DFT results

At the r2SCAN level, GeSiB38As38 [P3] shows a r2SCAN BTE mean free path Λ_50 at 50% thermal conductivity accumulation at 300 K of 425.9 nm and a four-phonon (4ph) share of scattering among the phonons responsible for heat transport at 300 K from the Peierls–Boltzmann equation in r2SCAN of 13.3 %.

According to r2SCAN, the (110) surface of Ba4MgSb3O12 [Im-3m, No. 229] has a surface energy γ of 0.70 J/m2.